DFT results

LAK ΔSCF on r2SCAN geometries predicts that an O atom (bonded to 1 H at 0.97 Å, 1 Ti at 2.06 Å and 1 Zr at 2.12 Å; bonded to the added H; 1.9 Å into the monoclinic ZrO2(010) from the electrode's outer plane) at interstitial H (2.0 Å into the monoclinic ZrO2(010) from the electrode's outer plane) in a stack of TiN(001)/m-ZrO2(010)/TiN(001) stack with 5.5 extra O atoms per nm² (remark: atoms' shifts narrowly missed their lab check; one small model of the interface) has a ΔE_B(O 1s) relative to the same atom in the defect-free system of 2.06 eV. PBEsol ΔSCF on r2SCAN+rVV10 geometries predicts that an O atom (in C2F3O2; bonded to C, and to Al of the surface) of reacted CF3COOH (split into C2F3O2 (on Al) and H (on O)) on clean (0001) face of Al2O3 in the alpha phase (θ = 0.73 nm⁻²) (remark: not checked against measurements; other products may be lower) has an O 1s core-level shift with respect to C-bound O in gaseous CF3COOH of -1.76 eV. r2SCAN ΔSCF predicts that an O atom (neighbours Ga at 1.82 Å (which has 5 O), Zn at 1.91 Å (4 O), Zn at 2.07 Å (5 O)) in amorphous In-Ga-Zn oxide (In:Ga:Zn = 1:3:2) (defect-free, quenched sample 4) (remark: not checked against measurements; a learned potential made the glass) has a core-electron binding energy shift ΔCEBE of O 1s from the O mean in the defect-free film of -0.83 eV. LAK ΔSCF on r2SCAN geometries predicts that an O atom (neighbours Ga at 1.86 Å (which has 4 O), Ga at 1.87 Å (4 O), Ga at 2.05 Å (5 O), Zn at 2.17 Å (4 O)) in amorphous InGaZnO4 (defect-free, melt-quenched sample 7) (remark: not checked against measurements; a learned potential made the glass) has a core-electron binding energy shift ΔCEBE of O 1s from the O mean in the defect-free film of 0.73 eV. HSE06 ΔSCF on r2SCAN geometries gives an O atom (neighbours Zn at 1.88 Å (which has 4 O), Zn at 1.91 Å (4 O), Zn at 1.95 Å (5 O); 2.32 Å from the defect) at an O vacancy (charge 0; the missing O was bonded to 2 Ga and 2 Zn; nearest metals Ga at 1.4 Å, Ga at 1.6 Å, Zn at 2.1 Å, Zn at 2.6 Å and Ga at 3.4 Å) in amorphous gallium zinc oxide with an atomic Ga:Zn ratio of 2:1 (remark: not checked against measurements; a learned potential made the glass) a core-electron binding energy shift ΔCEBE of O 1s from the O mean in the defect-free film of -1.42 eV. r2SCAN ΔSCF predicts that an O atom (bonded to 3 Hf at 2.08 to 2.21 Å; 2.0 Å from the defect's centre; 5.0 Å into the amorphous HfO2 from the electrode's outer plane) at an O vacancy (4.2 Å into the amorphous HfO2 from the electrode's outer plane) in a stack of a-HfO2 between two TiN(001) contacts (5.2 extra O/nm²) (remark: atoms' shifts narrowly missed their lab check; one small model of the interface; the stack has a lower, rebuilt form; includes a wider rearrangement of the stack; the shift's zero is unsure by a few tenths of an eV) has a shift in the oxygen 1s core-electron binding energy from its mean between 3 and 5.5 Å from the metal in defect-free amorphous HfO2 of 0.12 eV. r2SCAN ΔSCF predicts that an O atom (neighbours Zn at 1.92 Å (which has 4 O), Zn at 1.94 Å (4 O), Ga at 1.95 Å (5 O), Zn at 2.05 Å (5 O); 2.42 Å from the defect) at interstitial H (charge -1; as H on metal; nearest metals Ga at 1.6 Å, Ga at 2.0 Å, Zn at 2.6 Å, Zn at 3.1 Å and In at 3.3 Å) in amorphous In-Ga-Zn oxide (In:Ga:Zn = 2:1:3) (remark: not checked against measurements; a learned potential made the glass; usually not the lowest form at this charge; without the cell's charged background, about 0.2 eV higher per unit of positive charge) has a core-electron binding energy shift ΔCEBE of O 1s from the O mean in the defect-free film of -0.20 eV. PBEsol ΔSCF on HSE06 geometries gives an O atom (bonded to 2 Si at 1.61 to 1.63 Å with an angle of 170°; 1.4 Å into the amorphous SiO2 from the interface) in a stack of a-SiO2/β-Ga2O3(-201) (remark: atoms' shifts narrowly missed their lab check; one small model of the interface; includes this model's interface dipole) an O 1s binding energy shift with respect to the average peak position within the β-Ga2O3 of 1.38 eV, an initial-state part of the O 1s shift (relative to the mean line inside the β-Ga2O3) of 0.12 eV and a final-state (screening) part of the O 1s shift (relative to the mean line inside the β-Ga2O3) of 1.26 eV. LAK ΔSCF on r2SCAN geometries gives an O atom (neighbours Zn at 1.91 Å (which has 4 O), Ga at 1.95 Å (6 O), Ga at 1.97 Å (4 O); 2.42 Å from the defect) at interstitial H (charge -1; as H on metal; nearest metals In at 1.8 Å, Ga at 1.9 Å, Zn at 3.3 Å, In at 3.4 Å and In at 3.4 Å) in a-InGaZnO (In:Ga:Zn = 2:2:1) (remark: not checked against measurements; a learned potential made the glass; usually not the lowest form at this charge; includes a lasting rearrangement of the glass; without the cell's charged background, about 0.2 eV higher per unit of positive charge) a core-electron binding energy shift ΔCEBE of O 1s from the O mean in the defect-free film of -0.57 eV. r2SCAN ΔSCF on r2SCAN+rVV10 geometries predicts that an O atom (in Cl4MoO; bonded to Mo) of reacted MoOCl4 (split into Cl3MoO (on O) and Cl (on Hf)) on amorphous HfO2 with 6.7 OH per nm² (coverage 0.84 per nm²) (remark: not checked against measurements; one small patch, and a learned potential made the glass; other products may be lower; less sure, as electrons probably drifted into a level that the hole pulls down) has an O 1s core-level shift with respect to Mo-bound O in gaseous MoOCl4 of -2.98 eV and a final-state contribution to the O 1s core-level shift relative to O bonded to Mo in gas-phase MoOCl4 of -1.06 eV. HSE06 ΔSCF gives an O atom (bonded to 2 Si at 1.61 to 1.68 Å with an angle of 148°; 3.4 Å from the defect's centre; 0.5 Å into the amorphous SiO2 from the interface) at a Si dangling bond (backed by three Si, a centre of the Pb family) (charge -1; 0.6 Å into the Si from the interface) in a stack of model of the nitrided Si(110)–SiO2 interface (remark: atoms' shifts narrowly missed their lab check; one small model of the interface) an O 1s binding energy shift relative to the average inside the defect-free amorphous SiO2 of -1.25 eV. HSE06 ΔSCF on r2SCAN geometries gives an O atom (neighbours Ga at 1.85 Å (which has 4 O), In at 2.08 Å (5 O), In at 2.10 Å (6 O); 2.51 Å from the defect) at interstitial H (charge -1; as H on metal; nearest metals In at 1.8 Å, In at 2.1 Å, Zn at 2.6 Å, Ga at 3.1 Å and In at 3.2 Å) in amorphous In-Ga-Zn oxide (In:Ga:Zn = 3:1:2) (remark: not checked against measurements; a learned potential made the glass; usually not the lowest form at this charge; without the cell's charged background, about 0.2 eV higher per unit of positive charge) a core-electron binding energy shift ΔCEBE of O 1s from the O mean in the defect-free film of -0.23 eV.